{"formula": "Nb3Al3N", "sg": "Fd-3m", "xc": "r2SCAN", "shear modulus [GPa]": 130, "Young's modulus [GPa]": 320, "Poisson ratio": 0.23, "density [g/cm³]": 6.19, "hydrostatic bulk modulus [GPa]": 196, "universal anisotropy index": 0.04}
{"formula": "NbCoRhGa", "sg": "F-43m", "xc": "r2SCAN", "bulk over shear modulus": 2.79, "longitudinal sound speed [km/s]": 5.70, "transverse sound speed [km/s]": 2.81, "mean sound speed [km/s]": 3.15, "Debye temperature [K]": 388, "minimum lattice thermal conductivity [W/(m K)]": 1.1}